| Compound | System | Theory | Remark | Ea (forward) [eV] | Ea,rev [eV] | Energy difference between final and initial states, E_f − Ei [eV] |
|---|---|---|---|---|---|---|
| Si_3≡C• defect near the interface of SiO2 on the polar faces of 4H-SiC | 0.8 Å into the 4H-SiC from interface 2, the C face, (000-1), of 4H-SiC against SiO2, total charge 0, reaction: C-H → bare C + H on a nearby anion | HISS | one path at one site in one model; the same calculation in HSE06 missed its lab check | 2.86 | 0.42 | 2.44 |